DFT results

Q: What does DFT (PBEsol) give for rhombohedral BaCaIrGa in R3m?
A: The computed electronic band gap is 0.00 eV.

Task: estimate the N12-SX result for the (11-20) facet of rhombohedral In3Ga2P4Sb in R3m (8.2 Å film).
Answer: computed electronic band gap 1.77 eV

Task: estimate the HSE06 hybrid DFT result for tetragonal Cs2InBr5 in I4mm.
Answer: computed electronic band gap 3.87 eV

Q: What does r2SCAN meta-GGA give for the (11-20) surface of La3ZnIn2 in P-3m1 (8.1 Å film)?
A: The computed electronic band gap is 0.00 eV.

Task: estimate the HSE06 hybrid DFT result for a (0001) film of Pt2Au (about 14 Å thick ({111} on the underlying cubic axes)).
Answer: computed electronic band gap 0.00 eV

Q: What does PBEsol+D3(BJ) give for the (0 1 0) facet of monoclinic B3PAsSb in Cm (5.1 Å film)?
A: The computed electronic band gap is 0.00 eV.

Q: What does r2SCAN+rVV10 give for the (1 0 0) facet of tetragonal Sr4CaS5 in I4/mmm (4.2 Å film)?
A: The computed electronic band gap is 3.13 eV.

Task: estimate the HSE06 hybrid DFT result for the (010) surface of La3NiSi3 in Imm2 (10.8 Å film).
Answer: computed electronic band gap 0.00 eV